Computed values

With r2SCAN, we obtain for Ni4IrB3 (I4/mcm) a computed energy band gap of 0.00 eV. Calculations on RaTi4O3N3 (I4/mmm) with r2SCAN yield a volume of 11.9 Å3/atom.